crystal  symmetry  case  functional  remark  result
C3 Hf1 Nb1 Ta1  P3m1  vanadium incorporated on the Ta sublattice, 1 of 4 replaced  optB88-vdW  -  density of states within about 0.4 eV of the Fermi energy 0.321 states/eV per atom
Ge1 Hf4 O16 Si1 Ti2  P4̄m2  neutral antisite Ti on the Hf sublattice (site 1 of 3), 24-atom supercell  PBEsol  -  calculated maximum bandgap in the neighbourhood of the Fermi energy 2.439 eV; calculated E_gap (HOMO-LUMO) 2.439 eV
rutile HfO₂  -  (100) slab, 7.3 Å slab  PBE  -  E_vac − E_VBM 7.56 eV
Al1 Ga1 N1 P1  P3m1  (112̄0) slab, 6.9 Å slab  WC  -  E_vac − E_VBM 5.24 eV
rhombohedral Sb  R3̄m  (112̄0) slab, 6.6 Å slab  PBE  -  average distance from each atom to its closest neighbor 2.805 Å; slab thickness between the outermost nuclei 4.094 Å; shortest interatomic distance 2.701 Å
Mo1 Si6 W2  I4/mmm  (110) slab, 4.5 Å slab  optB88-vdW  doubtful: it includes the strain energy of another functional's geometry  surface energy γ 2.25 J m-2
O6 Sc1 Y3  R3  -  PBE  -  length of lattice vector a 5.696 Å; lattice parameter c 14.92 Å; density ρ 4.844 g/cm3; average distance from each atom to its closest neighbor 2.178 Å; average distance d_avg from Y to the 6 nearest atoms 2.299 Å
wurtzite InN  -  (112̄0) slab, 3.5 Å slab  PBE+D4  doubtful: it includes the strain energy of another functional's geometry  surface energy γ 1.49 J m-2
SnGe3SSe3  Pm  neutral Se vacancy (next to 1 Ge and 2 Sn), 32-atom cell  rVV10  -  average outward displacement of the defect's nearest neighbors -0.402 Å; maximum atomic displacement in the host lattice 0.463 Å
S10 Sn4 Ti1  C2/m  -  PBE+D3(BJ)  -  mean atomic volume 21.7 Å3/atom
cubic Cs₂ZrI₆  -  (111) slab, 20.0 Å slab  TPSS  -  CBM depth below vacuum 3.71 eV
In2S3  R-3c  (0001) surface, 11.9 Å film  LDA  -  E_vac − E_VBM 6.90 eV
Hg2InGa3Se8  C2  -  mBJ  -  directionally averaged hole effective mass (harmonic mean) 0.415 m_e
Mg3CdZn2O6  P3m1  -  PBEsol  -  density ρ 5.667 g/cm3; average distance from each atom to its closest neighbor 2.136 Å; length of lattice vector a 3.044 Å; lattice parameter c 15.04 Å; average distance d_avg from Mg to the 6 nearest atoms 2.119 Å; average distance d_avg from Cd to the 6 nearest atoms 2.321 Å
TaNb3N4  P-6m2  F substituting for N (next to 3 Nb and 3 Ta), 1 in 16  PBEsol  -  density of states within about 0.4 eV of the Fermi energy 0.261 states/eV per atom
Ge1 O8 Sn3  P2  In incorporated on the Sn sublattice (site 2 of 3), 1 of 6 replaced  PET-OMat-S (machine-learned potential)  -  substitution energy E_sub 2.04 eV
NiAl2  Immm  (001) surface, 12.0 Å film  PBEsol  doubtful: it includes the strain energy of another functional's geometry  surface energy γ 1.81 J m-2
TaMoN2  P3m1  C substituting for N (site 4 of 4), 6.25% C  PBEsol  doubtful: the cells may differ in a second way, such as a distortion that only some of them made, so their differences needn't come from the stated change  density of states within about 0.4 eV of the Fermi energy 0.312 states/eV per atom
Ca1 Ga1 Ge1 H1  P3m1  (112̄0) slab, 8.3 Å slab  PBE  -  calculated minimum direct band gap 0.764 eV
Ge5 Sn3  R3m  neutral Ge monovacancy (site 4 of 5), supercell of 32 atoms, under germanium-rich conditions  PBEsol  -  ΔE_f 1.73 eV
4Hb-TaSe2  P63/mmc  sheet, 2 layers  LDA  doubtful  workfunction 5.76 eV
K1 Rb1 Sr6  P6̄m2  -  PET-OMat-S (machine-learned potential)  -  elastic stiffness constant C44 3.91 GPa; maximum zone-centre phonon frequency ω_max of the modelled cell 96.37 cm-1; Voigt-Reuss-Hill Poisson ratio ν_VRH 0.272; polycrystalline longitudinal elastic wave velocity v_l 2.462 km s⁻¹; v_t (polycrystal) 1.379 km s⁻¹; Debye temperature (elastic) 117.0 K
ZrSiC2  P63mc  -  PET-OMAD-S (machine-learned potential)  -  mean atomic volume 13.2 Å3/atom
Al2 As1 Ga2 P3  Pm  -  WC  -  mean atomic volume 21.3 Å3/atom
Ge1 O4 Si1  P2₁/c  (010) slab, 8.6 Å slab  HSE06@PBE  -  calculated minimum direct band gap 4.854 eV
Hf1 Si4 Ti1 Zr2  Pm  Mo incorporated on the Ti sublattice, 1 of 4 replaced  PBEsol  -  density of states within about 0.4 eV of the Fermi energy 0.367 states/eV per atom
Janus PtSSe  P3m1  sheet, 3 layers  LDA  doubtful  workfunction 4.42 eV
Co2 Mg1 S4  Fd3̄m  As incorporated on the S sublattice, 1 of 16 replaced  LDA  doubtful  cell spin magnetic moment 0.456 Bohr magnetons; maximum local spin moment 0.085 Bohr magnetons
α-CsSO₂F  -  (010) slab, 12.6 Å slab  PBEsol  -  CBM depth below vacuum 2.15 eV
Al1 Ga1 N2  P3m1  (112̄0) slab, 7.9 Å slab  PBEsol  -  CBM depth below vacuum 3.69 eV
As1 K4 P1 Zn1  R3m  -  PBEsol  -  electron effective mass m* 0.25 m_e
Mo1 N1  P6₃/mmc  neutral Mo monovacancy (site 2 of 2), supercell of 32 atoms, under nitrogen-rich conditions  PBE  -  ΔE_f -0.78 eV